First-principles data

formula	symmetry	functional	E_form [eV atom⁻¹]
OsLa3O7	Cmcm, #63	r2SCAN	-2.99
ZnCdMg14O16	Pmmm, #47	r2SCAN	-2.75
Mg3HgTe4	P-43m	r²SCAN+rVV10	-0.80
Cd3Cs7Br13	I4/mcm, #140	r²SCAN+rVV10	-1.68